{"formula": "K2AuLiS2", "sg": "C2/m", "xc": "r2SCAN+D3(BJ)", "lowest optical phonon at the zone centre (negative if imaginary) [cm⁻¹]": -52.78, "mean electronic relative permittivity": 3.511, "long-wavelength refractive index (mean over directions)": 1.874}
{"formula": "hafnium diarsenide", "sg": "P4/nmm", "xc": "r²SCAN", "volume [Å³ per atom]": 18.9}